Within DFT-r2SCAN, Ti2SiMoC4 (space group P3m1) (-3% biaxial strain in the (0001) plane, other dimensions held) is found to have an average distance from each atom to its closest neighbor of 1.933 Å, a distance from molybdenum to the closest atom in its first coordination shell of 1.937 Å and a distance from molybdenum to the furthest atom in its first coordination sphere of 2.057 Å.
Within DFT-r2SCAN, Sc4P2SbAsO16 (space group Immm, no. 71) (+2.4% uniaxial strain along [010], other dimensions held) is found to have an average distance from each atom to its closest neighbor of 1.817 Å, a distance from antimony to the closest atom in its first coordination shell of 1.900 Å and a distance from antimony to the furthest atom in its first coordination sphere of 2.054 Å.